{"formula": "Ga2Te", "sg": "No. 92", "xc": "r2SCANh", "atomic volume [Å³ per atom]": 29.3}